First-principles data

We ran r²SCAN+rVV10 on a shorted capacitor of wurtzite Al0.67Sc0.33N (0001) between Ti-ended TiN(111) electrodes (8 cation planes thick, ordered alloy with zigzag chains of the rarer cation, rock-salt TiN strained to fit the film, abrupt single-domain model, polarized from bottom to top, with one added N atom in the top electrode, one per 55 Å², neutral cell, planes counted from the interface that the polarization points away from) (remark: not checked against measurements; the electrode is strained by up to 5.6%) and found that its out-of-plane polar cation-anion offset in cation plane 1 is 0.63 Å, its out-of-plane polar cation-anion offset in cation plane 2 is 0.53 Å, its out-of-plane polar cation-anion offset in cation plane 3 is 0.53 Å, its out-of-plane polar cation-anion offset in cation plane 4 is 0.54 Å, its out-of-plane polar cation-anion offset in cation plane 5 is 0.54 Å and its out-of-plane polar cation-anion offset in cation plane 6 is 0.54 Å. When a shorted capacitor of tetragonal (P4mm) PbTiO3 (001) between Ru(0001) electrodes (11 cation planes thick, ending in TiO2, hcp Ru strained to fit the film, abrupt single-domain model, planes counted from the interface that the polarization points away from) is calculated with r²SCAN+rVV10 (remark: not checked against measurements), the out-of-plane polar cation-anion offset in cation plane 1 is 0.48 Å, the out-of-plane polar cation-anion offset in cation plane 2 is 0.47 Å, the out-of-plane polar cation-anion offset in cation plane 3 is 0.33 Å, the out-of-plane polar cation-anion offset in cation plane 4 is 0.45 Å, the out-of-plane polar cation-anion offset in cation plane 5 is 0.33 Å and the out-of-plane polar cation-anion offset in cation plane 6 is 0.45 Å. When a ferroelectric o-phase (Pca21) HfO2 (001) layer between two grounded W (110) contacts (8 cation planes thick, bcc W strained to fit the film, abrupt single-domain model, polarization counted from cubic fluorite, with 1/2 O added and 1/2 H added for each outermost cation at its top interface, polarized away from the top interface, planes counted from the interface that the polarization points away from) is calculated with r²SCAN+rVV10 (remark: not checked against measurements), the out-of-plane polar cation-anion offset in cation plane 1 is 0.29 Å, the out-of-plane polar cation-anion offset in cation plane 2 is 0.28 Å, the out-of-plane polar cation-anion offset in cation plane 3 is 0.30 Å, the out-of-plane polar cation-anion offset in cation plane 4 is 0.30 Å, the out-of-plane polar cation-anion offset in cation plane 5 is 0.30 Å and the out-of-plane polar cation-anion offset in cation plane 6 is 0.30 Å. When a shorted capacitor of wurtzite Zn0.67Mg0.33O (0001) between Rh(111) electrodes (8 cation planes thick, ordered alloy with zigzag chains of the rarer cation, fcc Rh strained to fit the film, abrupt single-domain model, planes counted from the interface that the polarization points away from) is calculated with r²SCAN+rVV10 (remark: not checked against measurements), the out-of-plane polar cation-anion offset in cation plane 1 is 0.57 Å, the out-of-plane polar cation-anion offset in cation plane 2 is 0.62 Å, the out-of-plane polar cation-anion offset in cation plane 3 is 0.62 Å, the out-of-plane polar cation-anion offset in cation plane 4 is 0.62 Å, the out-of-plane polar cation-anion offset in cation plane 5 is 0.62 Å and the out-of-plane polar cation-anion offset in cation plane 6 is 0.62 Å. We ran r²SCAN+rVV10 on a shorted parallel-plate capacitor made of (0001)-oriented WZ Al0.86B0.14N and (111)-oriented, titanium-terminated TiN electrodes (8 cation planes thick, ordered alloy with zigzag chains of the rarer cation, rock-salt TiN strained to fit the film, single domain, planes counted from the interface that the polarization points away from) (remark: not checked against measurements; an interface reacted) and found that its out-of-plane polar cation-anion offset in cation plane 1 is 0.65 Å, its out-of-plane polar cation-anion offset in cation plane 2 is 0.56 Å, its out-of-plane polar cation-anion offset in cation plane 3 is 0.57 Å, its out-of-plane polar cation-anion offset in cation plane 4 is 0.57 Å, its out-of-plane polar cation-anion offset in cation plane 5 is 0.56 Å and its out-of-plane polar cation-anion offset in cation plane 6 is 0.57 Å. When a wurtzite-structured Al0.67Sc0.33N(0001) thin film with ruthenium (0001) top and bottom electrodes shorted together (8 cation planes thick, ordered alloy with zigzag chains of the rarer cation, hcp Ru strained to fit the film, abrupt single-domain model, with 1/3 N added for each outermost cation at its top interface, polarized toward the top interface, planes counted from the interface that the polarization points away from) is calculated with r²SCAN+rVV10 (remark: not checked against measurements), the out-of-plane polar cation-anion offset in cation plane 1 is 0.51 Å, the out-of-plane polar cation-anion offset in cation plane 2 is 0.51 Å, the out-of-plane polar cation-anion offset in cation plane 3 is 0.52 Å, the out-of-plane polar cation-anion offset in cation plane 4 is 0.52 Å, the out-of-plane polar cation-anion offset in cation plane 5 is 0.52 Å and the out-of-plane polar cation-anion offset in cation plane 6 is 0.51 Å.